Computed values

Q: What does r2SCAN meta-GGA give for Hf$_5$TiIn$_6$ intermetallic (Immm)?
A: The electron occupation of the 5p subshell per indium atom is 2.3 and the mean energy of the filled indium 5p states measured from the Fermi level is -3.19 eV.

Task: estimate the r²SCAN+U result for barium iron aluminum oxide (Ba$_3$Fe$_2$AlO$_9$) (P$\bar{3}$m1).
Answer: electron occupation of the 2p subshell per oxygen atom 5.1 and mean energy of the filled oxygen 2p states measured from the Fermi level -1.98 eV

Q: What does r2SCAN meta-GGA give for Sc$_4$NiPdCu$_2$ intermetallic (R$\bar{3}$m)?
A: The electron occupation of the 3d subshell per copper atom is 9.7 and the mean energy of the filled copper 3d states measured from the Fermi level is -3.39 eV.

Q: What does r2SCAN meta-GGA give for NaLaMgH6 (P3)?
A: The electron occupation of the 5d subshell per lanthanum atom is 2.1, the centroid of the occupied La 5d PDOS (E$_{VBM}$ = 0) is -2.03 eV, the electron occupation of the 4f subshell per lanthanum atom is 0.2, the centroid of the occupied La 4f PDOS (E$_{VBM}$ = 0) is -0.97 eV, the electron occupation of the 1s subshell per hydrogen atom is 1.4 and the centroid of the occupied H 1s PDOS (E$_{VBM}$ = 0) is -2.00 eV.

Q: What does r2SCAN meta-GGA give for YAg$_3$Ga$_3$ intermetallic (P2$_1$/m)?
A: The electron occupation of the 4p subshell per gallium atom is 2.4 and the mean energy of the filled gallium 4p states measured from the Fermi level is -3.49 eV.

Task: estimate the r²SCAN+rVV10 result for BaTe6 (P21/m).
Answer: electron occupation of the 5p subshell per barium atom 6.0, mean energy of the filled barium 5p states measured from the Fermi level -13.51 eV, electron occupation of the 5s subshell per tellurium atom 1.9, mean energy of the filled tellurium 5s states measured from the Fermi level -11.09 eV, electron occupation of the 5p subshell per tellurium atom 4.3 and mean energy of the filled tellurium 5p states measured from the Fermi level -2.70 eV

Task: estimate the r2SCAN meta-GGA result for CaInGaSn (Pmmm).
Answer: electron occupation of the 4p subshell per gallium atom 2.1, mean energy of the filled gallium 4p states measured from the Fermi level -2.66 eV, electron occupation of the 5s subshell per tin atom 1.5, mean energy of the filled tin 5s states measured from the Fermi level -6.94 eV, electron occupation of the 5p subshell per tin atom 2.8 and mean energy of the filled tin 5p states measured from the Fermi level -2.56 eV

Task: estimate the r²SCAN+rVV10 result for C$_6$H$_{12}$N$_2$S$_4$ (C2/m).
Answer: electron occupation of the 2p subshell per carbon atom 2.9, centroid of the occupied C 2p PDOS (E$_{VBM}$ = 0) -5.78 eV, electron occupation of the 1s subshell per hydrogen atom 0.6, centroid of the occupied H 1s PDOS (E$_{VBM}$ = 0) -5.84 eV, electron occupation of the 2p subshell per nitrogen atom 3.3 and centroid of the occupied N 2p PDOS (E$_{VBM}$ = 0) -4.24 eV